DFT results

| crystal | symmetry | system | method | remark | isotropic hf interaction constant a of ⁶⁹Ga [MHz] | anisotropic part (A∥ − a_iso)/2 of the ⁶⁹Ga hyperfine interaction [MHz] |
|---|---|---|---|---|---|---|
| wurtzite GaN | P63mc | Zn on Ga's site next to Zn on Ga's site, charge -1, spin 1/2, about Cs symmetry, nucleus: Ga with 4 N at 1.93 to 1.96 Å, 4.91 Å from the atom with the most spin, mean of 2 alike | HSE06 | the isotropic part lacks core polarization | -11.9 | 2.77 |